Q: What does rev-vdW-DF2//r2SCAN+rVV10 give for the reaction Ga(OCH3)* + F* + Si(CH3)3(OCH3)(g) → Ga(OCH3)2* + SiF(CH3)3(g) at a top Ga atom (originally bonded to 6 F) on sixfold-coordinated site on GaF₃(011̄2) (2.01 nm² surface cell) (remark: not checked against measurements; a state may be metastable)?
A: The reaction energy of the ligand uptake step is -0.56 eV.

Task: estimate the HSE06-D3(BJ)//r2SCAN+rVV10 result for the reaction HfBr* + F* + SiBr4(g) → HfBr2* + SiFBr3(g) at a top Hf atom (originally bonded to 6 F; already out on the surface, 6.3 Å from its lattice site) on HfO₂(1̄11) (monoclinic, fluorinated surface, 18.3 F/nm²) (1.31 nm² supercell with the surface rebuilt) (remark: not checked against measurements; the surface has many rebuilt forms, and lower ones may exist; the surface is metastable, as it has a lower form).
Answer: reaction energy of the ligand uptake step -0.29 eV

Q: What does ωB97M-V//r2SCAN+rVV10 give for the reaction Hf(dmae)* + F* + Hdmae(g) → Hf(dmae)2* + HF(g) (dmae = 2-dimethylaminoethoxide) at a top Hf atom (originally bonded to 6 F) on HfF4(100) (1.52 nm² cell) (remark: not checked against measurements; a state may be metastable)?
A: The reaction energy of the ligand uptake step is 0.04 eV.

Task: estimate the r2SCAN+rVV10 result for the reaction Y(CF3COO)2* + CF3COOH(g) → Y(CF3COO)3* + H* (on O) at a top Y atom (originally bonded to 5 O) on bare bixbyite Y2O3(111) (1.94 nm² cell) (remark: not checked against measurements; a state may be metastable).
Answer: reaction energy of the ligand uptake step -2.47 eV

Q: What does RPBE//r2SCAN+rVV10 give for the reaction Al(py)* + pyridine(g) → Al(py)2* (py = pyridine) at a top Al atom (originally bonded to 6 F) on six-coordinate site of α-AlF₃(011̄2) (1.92 nm² surface cell) (remark: not checked against measurements; a state may be metastable)?
A: The reaction energy of the ligand uptake step is -0.30 eV.